ωB97M-V/SMD//B3LYP-D4 run on intermediate in the aqueous cleavage of the Si-Si bond of SiF3-SiH2BH3⁻ (a cluster model of boron-doped silicon) by water, 3 further explicit waters, in pure water, associative path; at this point: adduct finished: WBI of the Si–Si bond to the leaving group = 0.91, IAO partial charge of the central Si = 1.60 e, net atomic charge of the leaving Si from IAO population analysis = 0.24 e, Si-O Wiberg bond order (new bond) = 0.64
r2SCAN+rVV10 run on amorphous MgSiO₃ network, reaction Si-O + H2 → Si-H + H-O of one molecule with one Si-O bond, at one 1.63 Å bond picked as typical, with the attacked Si bonded to 4 O, and the leaving O to 1 Si and 2 Mg at angles of 117° and 125° to the bond (remark: a learned potential made the glass) finished: calculated electronic gap of the cell at k = 0 before the gas molecule enters = 4.46 eV, calculated E_g(Γ) of the cell in the reactant complex = 4.50 eV, calculated Γ-point band gap of the product supercell = 4.64 eV